Computed values

We ran r²SCAN on PbNiIO6 (P312) and found that its electron effective mass is 2.10 m_e. We ran r2SCAN+rVV10 on C19H14O2S3 (P-1) and found that its electron effective mass is 8.60 m_e. When RbNaCuBr4 (P-1) is calculated with r2SCAN+rVV10, the electron effective mass is 2.30 m_e. We ran r2SCAN+rVV10 on C22H20CoN6O10 (No. 2) and found that its electron effective mass is 2.50 m_e. When Rb2K2HgBi2 (No. 166) is calculated with r2SCAN+rVV10, the electron effective mass is 0.22 m_e. When KAu3SeS (No. 156) is calculated with r2SCAN+rVV10, the electron effective mass is 0.44 m_e. We ran r2SCAN+U on Ti3NbO8 (Cmc21) and found that its electron effective mass is 5.30 m_e. We ran r2SCAN+rVV10 on Ba3GdLuS6 (No. 167) and found that its electron effective mass is 0.97 m_e. We ran r2SCAN+rVV10 on Tl2SrZrSe4 (No. 10) and found that its electron effective mass is 0.78 m_e. Measurements on As2Te3 (C2/m) find an electron mass of 0.36 m_e (300 K). When β′-As2Te3 (P21/m) is calculated with r2SCAN+rVV10, the electron effective mass is 0.12 m_e. When Rb2Bi2NpS6 (No. 12) is calculated with r2SCAN+rVV10, the electron effective mass is 33.00 m_e. We ran r²SCAN on SrGeOS2 (No. 19) and found that its electron effective mass is 0.47 m_e. When Ag2CuCoO4 (No. 10) is calculated with r2SCAN+U, the electron effective mass is 0.69 m_e. When Ni2PdF6 (P42/mnm) is calculated with r2SCAN+U, the electron effective mass is 3.70 m_e. We ran r2SCAN+rVV10 on MgSb4Se7 (C2/m) and found that its electron effective mass is 0.18 m_e. We ran r²SCAN on KPu(AsO4)2 (No. 12) and found that its electron effective mass is 25.00 m_e. When K3OsH7 (No. 42) is calculated with r²SCAN, the electron effective mass is 0.76 m_e. When AmZrF6 (No. 67) is calculated with r²SCAN, the electron effective mass is 13.00 m_e. When CuClF4 (No. 13) is calculated with r2SCAN+rVV10, the electron effective mass is 32.00 m_e. When C7H11MnN5O7 (P-1) is calculated with r2SCAN+rVV10, the electron effective mass is 47.00 m_e. When Rb2TlMgF5 (No. 71) is calculated with r²SCAN, the electron effective mass is 0.93 m_e. We ran r2SCAN+rVV10 on CsPtHCl6 (P1) and found that its electron effective mass is 2.10 m_e. When BaGeMoO6 (No. 149) is calculated with r²SCAN, the electron effective mass is 0.98 m_e. We ran r²SCAN on Ca2InRhO6 (No. 14) and found that its electron effective mass is 5.00 m_e. We ran r²SCAN on PmZn3P3 (P63/mmc) and found that its electron effective mass is 0.47 m_e. We ran r2SCAN+rVV10 on KCdAs (No. 129) and found that its electron effective mass is 0.12 m_e. When C22H32S4 (No. 2) is calculated with r2SCAN+rVV10, the electron effective mass is 4.90 m_e. We ran r2SCAN+U on Mn3Fe(PO4)4 (Pm) and found that its electron effective mass is 2.30 m_e. We ran r2SCAN+rVV10 on LiAg3HfTe4 (P-43m) and found that its electron effective mass is 1.10 m_e. We ran r2SCAN+rVV10 on CaGaSb (Pnma) and found that its electron effective mass is 0.74 m_e. We ran r²SCAN on YSe3O9 (Cc) and found that its electron effective mass is 25.00 m_e. We ran r²SCAN on SnP4O12 (No. 15) and found that its electron effective mass is 0.68 m_e.